PBEsol+SOC run on Nb4W (I4/m) finished: near-Fermi-level density of states (DOS, window half-width ≈ 0.2 eV) = 1.124 states/eV per atom
r2SCAN+rVV10 run on MoNi4 (I4/m) finished: near-Fermi-level density of states (DOS, window half-width ≈ 0.2 eV) = 0.975 states/eV per atom
DFT-PBEsol run on Nb2MoNi (P4/mmm, #123) finished: near-Fermi-level density of states (DOS, window half-width ≈ 0.2 eV) = 0.964 states/eV per atom, ⟨v_F⟩ = 3.198 10⁵ m/s, Hill shear modulus = 63.26 GPa, E_VRH = 172.9 GPa, elastic stiffness coefficient c11 = 343.1 GPa, elastic stiffness coefficient c12 = 175.0 GPa
MS-PBEl run on WN (P63mc) finished: near-Fermi-level density of states (DOS, window half-width ≈ 0.2 eV) = 0.680 states/eV per atom, ⟨v_F⟩ = 4.019 10⁵ m/s
DFT-r2SCAN run on TiMo2TaSi4 (Pmm2, #25), +3% uniaxial strain along [010] finished: near-Fermi-level density of states (DOS, window half-width ≈ 0.2 eV) = 0.421 states/eV per atom, strain energy = 10.64 meV per atom, uniaxial stress σ (positive in tension) = 7.692 GPa
r2SCAN+D3(BJ) run on Hf3S2Se2Te2 (P3m1, #156), -0.75% biaxial strain in the (0001) plane finished: near-Fermi-level density of states (DOS, window half-width ≈ 0.2 eV) = 0.180 states/eV per atom, strain energy = 1.197 meV per atom, ⟨σ_∥⟩ (tension positive) = -0.993 GPa
DFT (LDA) run on ordered In0.25Ga0.75Sb0.5As0.5 (R3m, #160) finished: near-Fermi-level density of states (DOS, window half-width ≈ 0.2 eV) = 0.033 states/eV per atom
PBEsol+SOC run on CaRh2O6 (P-31m, #162) finished: near-Fermi-level density of states (DOS, window half-width ≈ 0.2 eV) = 0.811 states/eV per atom, max. atomic spin moment m_s = 0.473 μ_B, maximum absolute m_orb over all atomic sites = 0.012 μ_B
DFT-PBEsol run on LuRu3B (Pm-3m, #221), on the lattice of HfRu3B finished: near-Fermi-level density of states (DOS, window half-width ≈ 0.2 eV) = 1.326 states/eV per atom
DFT-r2SCAN run on VNbMo6 (P4/mmm, #123) finished: near-Fermi-level density of states (DOS, window half-width ≈ 0.2 eV) = 0.484 states/eV per atom
BEEF-vdW run on Sr2Cu2Ag (Immm, #71) finished: near-Fermi-level density of states (DOS, window half-width ≈ 0.2 eV) = 0.556 states/eV per atom
DFT-r2SCAN run on AgCu2Sn (I-4m2, #119), on the lattice of AgCu2Al finished: near-Fermi-level density of states (DOS, window half-width ≈ 0.2 eV) = 0.221 states/eV per atom, ⟨v_F⟩ = 11.27 10⁵ m/s, Drude plasma energy ħω_p averaged over directions = 8.072 eV, in-plane Drude plasma frequency = 8.093 eV, Drude ħω_p (c-axis component) = 8.031 eV, directionally averaged resistivity–mean free path product = 9.851 10⁻¹⁶ Ω m²
SOGGA run on Sn4SiGe3 (Pmm2) finished: near-Fermi-level density of states (DOS, window half-width ≈ 0.2 eV) = 0.129 states/eV per atom
DFT-r2SCAN run on W2CuAl (Pmmm, #47), on the lattice of Ti2CuAl finished: near-Fermi-level density of states (DOS, window half-width ≈ 0.2 eV) = 0.622 states/eV per atom, ⟨v_F⟩ = 4.496 10⁵ m/s, Drude plasma energy ħω_p averaged over directions = 5.543 eV, directionally averaged resistivity–mean free path product = 9.344 10⁻¹⁶ Ω m²
vdW-DF-cx run on Nb3Rh (Fm-3m, #225) finished: near-Fermi-level density of states (DOS, window half-width ≈ 0.2 eV) = 0.670 states/eV per atom, ⟨v_F⟩ = 3.629 10⁵ m/s
AM05 run on MnP-type NiSi (Pnma) (remark: doubtful) finished: near-Fermi-level density of states (DOS, window half-width ≈ 0.2 eV) = 0.248 states/eV per atom